Al2Ce2Co15 [R-3m, rhombohedral]
functional: DFT (r2SCAN)
site magnetic moment (max.): 1.83 μ_B
magnetization: 1.02 T
abs(P(EF)): 52 %